{"compound": "Hf1 Se1", "space_group": "P-6m2, #187", "method": "r2SCAN", "mean density of states in a window of roughly ±0.2 eV centred on EF [states/eV per atom]": 0.075}
{"compound": "Bi", "system": "(0001) film, ≈8 Å thick, Bi → Sn substitution at the outermost Bi sites", "method": "PBEsol", "mean density of states in a window of roughly ±0.2 eV centred on EF [states/eV per atom]": 0.788}
{"compound": "As1 Bi2 Ga3", "space_group": "Imm2, #44", "system": "(010)-oriented surface, t_film = 6.5 Å", "method": "PBE+D4", "remark": "doubtful", "mean density of states in a window of roughly ±0.2 eV centred on EF [states/eV per atom]": 0.128}
{"compound": "hcp Rh", "space_group": "P63/mmc, #194", "method": "RPBE", "mean density of states in a window of roughly ±0.2 eV centred on EF [states/eV per atom]": 1.633}